When TaNbGe4 (C2/m) is calculated with r2SCAN meta-GGA, the quadrupole coupling size (Nb) is 16.8 MHz and the highest NQR line (Nb) is 2.80 MHz.

We ran r2SCAN meta-GGA on Ba2Sr3Pd2 (C2/m) and found that its quadrupole coupling size (Pd) is 86.2 MHz and its highest NQR line (Pd) is 24.0 MHz.

When tetragonal Bi2Pd4Hf3Sb2 (#121) is calculated with r2SCAN meta-GGA, the quadrupole coupling size (Sb) is 99.1 MHz and the highest NQR line (Sb) is 29.7 MHz.

When monoclinic Pd3NiTiZr2As4 (#6) is calculated with r2SCAN meta-GGA, the quadrupole coupling size (Ni) is 13.5 MHz and the highest NQR line (Ni) is 6.83 MHz.